{"formula": "NiAgZnBi2", "sg": "P1", "xc": "r2SCAN+rVV10", "ΔEf [eV atom⁻¹]": -0.02}
{"formula": "(210)-oriented cubic IrMn7 surface", "sg": "Fm-3m, No. 225", "xc": "DFT (r2SCAN)", "surface energy γ [J m-2]": 2.07}
{"formula": "FrRbKAs", "sg": "F-43m", "xc": "DFT (r2SCAN)", "cell volume per atom [Å^3/atom]": 38.7}
{"formula": "Mg3Au2Al5", "sg": "C2/c", "xc": "DFT (r2SCAN)", "ρ [g/cm^3]": 5.38, "energy relative to the most stable decomposition products [meV atom⁻¹]": 7, "E_coh per atom [eV atom⁻¹]": 3.31, "DOS at EF [per eV per atom]": 0.02}